Compound  Space group  System  Functional  Remark  E<sub>surf</sub> [J m-2]
Ca<sub>2</sub>Ge<sub>4</sub>Mg<sub>4</sub>Nd(10-1) surface  C2/m, No. 12  -  r²SCAN  -  0.68
BrCd(001) surface  I4/mmm, No. 139  -  r²SCAN+rVV10  -  0.15
C54 titanium digermanide(010) surface  -  -  r²SCAN  -  1.31
YbRh  Pm-3m  (211) surface  r²SCAN+rVV10  -  1.76
BaCsInTe<sub>3</sub>(110) surface  Cmcm, No. 63  -  r²SCAN+rVV10  -  0.34
SrGa4  I4/mmm  (101) surface  r²SCAN  -  0.87
LaScCu2  P4/mmm  (001) surface  r²SCAN  -  1.32
Ac2TlIn  Pm-3m  (100) surface  r²SCAN+rVV10  -  1.08
Ni<sub>2</sub>Si<sub>2</sub>Sr(101) surface  I4/mmm, No. 139  NM calculation  r²SCAN  perhaps lowered by a distortion  1.09
RhTh(010) surface  Cmcm, No. 63  -  r²SCAN+rVV10  -  1.38
La2Ru  I4/mcm  (211) surface  PBE  perhaps lowered by a distortion  0.42
BaI<sub>4</sub>Li<sub>2</sub>(310) surface  I422, No. 97  -  r²SCAN+rVV10  -  0.27
O3-NaO<sub>2</sub>Ti(10-14) surface  -  -  PBE  -  0.56
LaN  Imm2  (010) surface  r²SCAN  -  0.67
Dy<sub>2</sub>NiSi<sub>2</sub>(121) surface  Immm, No. 71  -  r²SCAN  -  1.35
Dy2S3  Pnma  (101) surface  r²SCAN  -  0.64